Calculated properties

[r2SCAN meta-GGA] amorphous In-Ga-Zn oxide (In:Ga:Zn = 5:1:6), In atom (bonded to 6 O; 3.09 Å from the defect) at interstitial H (charge +1; as a hydroxyl; nearest metals Zn at 2.5 Å, In at 2.5 Å, Ga at 2.6 Å, Zn at 2.7 Å and Zn at 3.0 Å) (remark: such values missed their lab check, which had only other elements; a learned potential made the glass; includes a lasting rearrangement of the glass): ¹¹⁵In quadrupole coupling C_Q (eQV_zz/h) = 213 MHz, electric field gradient asymmetry parameter = 0.58
[r2SCAN+rVV10] (110)-oriented silicon with hydrogen surface termination outside the reaction site, band of the Si-H stretch of SiH bonded to three Si (2 modes per cell) at the reacting site after the step SiH2Cl* → SiH* + HCl(g) (at two bonded surface atoms (Si-SiH2Cl and Si-H)), slab model with a cell area of 1.3 nm² (remark: the product may have lower forms): average length of the stretching bonds = 1.493 angstrom, Cartesian harmonic force constant k coupling the two atoms along their bond = 15.9 eV/Å²
[LAK on r2SCAN geometries] amorphous ternary oxide containing gallium and zinc in a mole ratio of 1 to 2, Ga atom (bonded to 4 O; 3.58 Å from the defect) at interstitial H (charge -1; as H on metal; nearest metals Zn at 1.6 Å, Zn at 1.6 Å, Zn at 2.6 Å, Zn at 2.8 Å and Zn at 3.5 Å) (remark: such values missed their lab check; a learned potential made the glass; usually not the lowest form at this charge; includes a lasting rearrangement of the glass): gallium-71 quadrupolar coupling C_Q = 16.0 MHz
[r2SCAN meta-GGA] amorphous indium gallium zinc oxide with an atomic ratio of In:Ga:Zn = 1:3:2, Ga atom (bonded to 5 O; 3.51 Å from the defect) at interstitial H (charge -1; as H on metal; nearest metals In at 1.8 Å, Ga at 2.7 Å, Ga at 2.7 Å, Zn at 2.8 Å and Zn at 2.9 Å) (remark: not checked against measurements; a learned potential made the glass; usually not the lowest form at this charge; without the cell's charged background, about 0.2 eV higher per unit of positive charge; with the core hole its sign may differ): initial-state ΔBE(Ga 1s) vs. the Ga mean in the defect-free film = -0.06 eV, Ga 1s binding energy shift in the initial-state approximation, relative to the same atom without the defect = -0.07 eV
[PBE0-D3(BJ)/SMD//B3LYP-D4] aqueous oxidation of the Si-Si bond of SiH2(OH)-SiH2BH3⁻ (a cluster model of boron-doped silicon) by peracetic acid, +3 explicit H2O, 1 M etchant, 1-step oxidation, alternative to the lowest route found (remark: this method missed its lab check): Gibbs free energy barrier at 25 °C (largest rise from the reactants or any preceding minimum) = 85.5 kJ mol⁻¹
[r2SCAN+rVV10] Hf₀.₅Zr₀.₅O₂ (polar orthorhombic, Pca2_1) co-doped with Y on 12.5% and Ge on 6.25% of cation sites, with charge-compensating vacancies on 3.12% of the O sublattice, zero stress, one Hf₁₃Zr₁₃Y₄Ge₂O₆₂ SQS supercell, coherent switching path through the t-phase (remark: not checked against measurements; the tetragonal structure is distorted; the reversed state isn't stable): activation energy to reach the tetragonal phase = 19.8 meV per formula unit
[harmonic transition-state theory on optB88-vdW//rev-vdW-DF2] the reaction Cu(iPr-amd)* → Cu(CH3CH(CH2)NC(CH3)NCH(CH3)CH3)* + H* on Al-terminated θ-CuAl2(001) precovered with 3.8 CH3 per nm², 1.83 nm² cell, iPr-amd: N,N'-diisopropylacetamidinate (remark: the same calculation in rev-vdW-DF2 missed its lab check on clean surfaces' barriers; the surface itself rearranges; the layer rearranges into a lower form than its reference; the search may have missed a lower arrangement of the layer; may be too fast, as any rise to the separated fragments isn't counted): log10 of the forward rate constant in s⁻¹ at 200 °C = -6.1, log10 of the forward rate constant in s⁻¹ at 300 °C = -2.9, log10 of the forward rate constant in s⁻¹ at 400 °C = -0.6
[LAK on r2SCAN geometries] amorphous InGaZnO4 (cooled at 3 K/ps), O atom (bonded to 3 In and 1 Zn; 3.40 Å from the defect) at interstitial H (charge -1; as a hydroxyl; nearest metals In at 2.5 Å, In at 2.5 Å, In at 2.7 Å, Zn at 2.8 Å and Zn at 2.8 Å) (remark: such values missed their lab check; a learned potential made the glass; it may ionize in a larger cell; metals trap two of the electrons, and in HSE06 such forms are almost never as stable as charge +1; includes a lasting rearrangement of the glass): ¹⁷O quadrupolar coupling constant C_Q = 1.85 MHz
[HSE06//r2SCAN+rVV10] (0001) face of α-quartz SiO₂ with 9.7 geminal silanols per nm², after 6.3 OH per nm² were substituted by F, removal of one surface atom as SiF4(g), in-plane supercell area: 1.44 nm2 (remark: not checked against measurements; an upper bound): E_removal (easiest site found, any ligands from the surface) = 2.62 eV
[rev-vdW-DF2] TaF₅* → TaF₄* + F* on the Si-terminated TaSi₂(101̄2) surface (remark: this method missed its lab check; the barrier may be too low, as DFT didn't follow the whole path): transition-state energy relative to the adsorbed reactant = 0.41 eV, transition-state energy referenced to the vapour-phase reactant = -0.31 eV
[ωB97M-V//ωB97X-D3(BJ)] gaseous ZrCl3(StBu), name: (tert-butanethiolato)trichlorozirconium: cation relaxation energy (E_relaxed − E_neutral geometry) = -0.43 eV, energy change on structural relaxation of the anion after vertical electron attachment = -0.37 eV
[r2SCAN+rVV10] octafluorocyclobutane adsorbed on bare Cu(111), associative (non-dissociative) adsorption at 1.14 nm⁻²: deformation energy of the surface = 0.00 eV, adsorbate preparation energy = 0.01 eV, adsorbate-surface interaction energy E_int at the adsorbed geometry = -0.39 eV, nonlocal correlation contribution to the adsorption energy (dispersion) = -0.32 eV
[HSE06 hybrid DFT] Ti_S defect in a free-standing 2H-MoS₂ monolayer (remark: such sites, shapes and spins missed their lab check): total magnetic moment (spin only) in charge state -1 = 1 Bohr magnetons, nearest-neighbour Ti–Mo distance in charge state -1 = 2.64 angstrom, Bader net charge on titanium in charge state -1 = 1.17 e
[optB88-vdW//r2SCAN+rVV10] clean Ru(0001), reaction Ru(tmm)(CO)3 → C7H5O3Ru* + H* (by C-H scission; Ru(tmm)(CO)3 = tricarbonyl(trimethylenemethane)ruthenium) at a full inhibitor layer of 1-hexyne (bound by BuCCH → C6H9* + ½ H2; 6.3 per nm²), less one molecule per cell,, 1.57 nm² periodic slab model (remark: not checked against measurements): ETS − E(separated reactants) = 2.28 eV, activation energy from the adsorbed state = 2.84 eV, ΔETS, inhibited minus uninhibited surface, each at its best site = 5.00 eV, ΔE_rxn (separated reactants → adsorbed products) = 2.07 eV
[r2SCAN+rVV10] Mo(110) with 5.4 Cl per nm² on its terrace, etch step *MoOCl3 + *Cl → MoOCl4(g) (the Mo is an adatom, and takes Cl from the terrace), 1.12 nm² cell (remark: the saddle may be that of another motion): Bader charge of the reacting Cl atom at the transition state = -0.59 e
[ωB97M-V//ωB97X-D3(BJ)] loss of PF₃ from gas-phase Pd(PF₃)₃⁺ to form Pd(PF₃)₂⁺ (remark: not checked against measurements): dissociation energy at 0 K = 0.90 eV
[r2SCAN meta-GGA] Si:ZrO₂ in the antipolar Pbca phase, 9.38 cation% Si, no applied stress, one SQS realization with cell contents Zr₂₉Si₃O₆₄ (remark: not checked against measurements): minimum pseudocubic lattice parameter = 5.021 angstrom, intermediate-length cell edge in the pseudocubic setting = 5.107 angstrom, longest pseudocubic lattice parameter = 5.210 angstrom
[HSE06 hybrid DFT] α-aluminum oxide [R3̄c], point defect Se_O, net spin 1 μB at charge +3 and 0 μB at charge +2, in a metastable form at charge +3 and +2 (remark: one charge is never the lowest (negative U); one vibration describes it poorly; such barriers missed their lab check, and real ones can be far lower): Marcus electron-capture barrier, q = +3 = 1.39 eV, classical barrier to hole trapping by the defect in charge state +2, from configuration-coordinate curves = 0.17 eV, Marcus barrier height for hole trapping at the defect with charge +2 = 0.02 eV
[CCSD(T)//ωB97X-D3(BJ)] the gas-phase dissociative electron attachment e⁻ + PbS → Pb + S⁻ (remark: not checked against measurements; an atom's spin-orbit lowering may be too small): Eth (thermochemical, 0 K) = 1.79 eV
[binary-encounter-Bethe (BEB) theory on Hartree-Fock orbitals with an ωB97M-V threshold] gaseous HfCl3(NHMe), name: trichloro(methylamido)hafnium (remark: not checked against measurements; Hartree-Fock's electronic state may differ from DFT's): electron-impact ionisation rate coefficient for Maxwellian electrons at kT = 2 eV = 2.8e-16 m³/s, electron-impact ionisation rate coefficient for Maxwellian electrons at kT = 3 eV = 2.7e-15 m³/s, electron-impact ionisation rate coefficient for Maxwellian electrons at kT = 5 eV = 2.1e-14 m³/s, electron-impact ionisation rate coefficient for Maxwellian electrons at kT = 10 eV = 1.2e-13 m³/s
[r2SCAN meta-GGA] TiN(001)/a-Al₂O₃/TiN(001) stack with 5.2 extra O atoms per nm², Al atom (bonded to 1 H at 1.68 Å and 3 O at 1.74 to 1.80 Å; bonded to the added H; 2.8 Å into the amorphous Al2O3 from the electrode's outer plane) at H on O's site (1.8 Å into the amorphous Al2O3 from the electrode's outer plane) in a stack (remark: one small model of the interface; the stack has a lower, rebuilt form): q_Bader(Al) in the ground state = 2.54 e, core-hole-induced increase in on-site electron occupation for bands within about 1 eV of EF = 0.01
[ωB97M-V//ωB97X-D3(BJ)] loss of O⁻ from SeOBr on gas-phase electron attachment to leave neutral SeBr (remark: not checked against measurements): Eth (thermochemical, 0 K) = 2.27 eV
[HSE06 at r2SCAN's lattice] wurtzite ZnO [P63mc], interstitial O, charge 0, C1 but nearly Cs symmetry, local vibrational mode: the 2nd highest of 4, mostly of atoms other than the defect's O (remark: its lab check passed, but had no case like this; may lie within the host's longitudinal optical band): harmonic frequency = 621 cm-1
[r2SCAN meta-GGA] hexagonal La2O3 [P-3m1], Si on La's site next to interstitial O, in its lowest form at each charge (remark: the pair may not be bound; not checked against measurements): P_min (q = +1, EF at VBM), lowest principal value of the elastic dipole tensor Pij (P > 0 for expansion) = -5.0 eV, intermediate principal component of the defect elastic dipole in charge state +1, Fermi energy at the valence-band maximum, positive for a defect that expands the host = -0.3 eV, P1 in the +1 charge state for EF = Ev (elastic dipole principal values ordered P1 ≥ P2 ≥ P3, positive for dilatation of the crystal) = 14.5 eV
[r2SCAN meta-GGA] amorphous In-Ga-Zn oxide (In:Ga:Zn = 1:2:1), O atom (bonded to 1 In, 1 Ga and 1 Zn at 1.85 to 2.15 Å), defect-free, quenched sample 1 (remark: such values missed their lab check; a learned potential made the glass): ¹⁷O quadrupolar coupling constant C_Q = 5.83 MHz, electric field gradient asymmetry parameter = 0.23
[scalar-relativistic LDA] an isolated pair of neutral P and Pt atoms, lowest electronic state found, relative to the separate atoms (remark: not checked against measurements; lacks spin-orbit coupling, which matters here): interaction potential at an internuclear distance of 1 Å = 120.6 eV, interaction potential at an internuclear distance of 1.1 Å = 72.88 eV, interaction potential at an internuclear distance of 1.2 Å = 42.79 eV, interaction potential at an internuclear distance of 1.3 Å = 23.96 eV, interaction potential at an internuclear distance of 1.4 Å = 12.04 eV, interaction potential at an internuclear distance of 1.5 Å = 4.496 eV
[RPBE-D3//r2SCAN+rVV10] SiI₄ adsorbate on a clean TiO₂(101) substrate (anatase phase), associative (non-dissociative) adsorption at 0.86 nm⁻² (remark: not checked against measurements; at best metastable, as a reacted form is lower in r2SCAN+rVV10): adsorption energy E_ads (negative = exothermic) = -0.65 eV
[rev-vdW-DF2] CH₃NH₂/PtSi(011), Si-terminated, axes b < a < c: adsorption-induced change in zero-point energy = 0.1 eV, total net Bader charge summed over the adsorbate atoms = 0.02 e, ΔΦ (after minus before adsorption) at one adsorbate per 1.58 nm² = -0.87 eV, top harmonic vibrational frequency of the adsorbed species = 3341 cm-1
[LAK ΔSCF on r2SCAN geometries] amorphous In-Ga oxide (In:Ga = 2:1), Ga atom (with a share of the trapped electrons; neighbours O at 1.84, 1.90 and 1.96 Å; nearest metal In at 2.68 Å; 4.01 Å from the defect) at interstitial H (charge -1; as a hydroxyl; nearest metals In at 2.5 Å, Ga at 2.5 Å, In at 2.6 Å, In at 2.6 Å and In at 2.9 Å) (remark: not checked against measurements; a learned potential made the glass; it may ionize in a larger cell; metals trap two of the electrons, and in HSE06 such forms are almost never as stable as charge +1; includes a lasting rearrangement of the glass; without the cell's charged background, about 0.2 eV higher per unit of positive charge): EB(Ga 2p) − ⟨EB(Ga 2p, defect-free film)⟩ = -0.61 eV
[optB88-vdW//r2SCAN+rVV10] amorphous Si3N4 with 4.3 NH2 and 4.3 NH per nm², reaction Ru(chd)(CO)3 → RuC9H8O3(NH2)* (in which the surface's Si-N bond parts, with what it took from the surface in brackets; Ru(chd)(CO)3 = tricarbonyl(1,3-cyclohexadiene)ruthenium), 1.16 nm² cell (remark: r2SCAN+rVV10 missed its lab check on barriers; its edge-sharing tetrahedra may be unusually reactive; one patch of a glass that a learned potential made; the slab has a lower form): activation energy from the adsorbed state = 1.70 eV, ETS − E(separated reactants) = 0.79 eV
[optB88-vdW on rev-vdW-DF2 geometries] clean Au(111), ordered monolayer of the phosphonic acid C12H27O3P (R-PO(OH)2 → RPO3H* + ½ H2, R = dodecyl), areal density 3.43 nm⁻², 1-molecule supercell (remark: this kind of calculation missed its lab check; such changes were mostly too negative; noisy by about 0.05 eV; without the herringbone reconstruction): WF shift vs. uncoated substrate = -0.77 eV
[rev-vdW-DF2//r2SCAN+rVV10] bare TiN(100), bis(ethylcyclopentadienyl)ruthenium adsorbed on a full inhibitor layer of butylphosphonic acid (bound by BuPO3H2 → PC4H10O3* + ½ H2; 5.6 per nm²), less one molecule per cell,, 1.78 nm² cell (remark: not checked against measurements): energy change on adsorption of the intact molecule (negative if bound) = -0.54 eV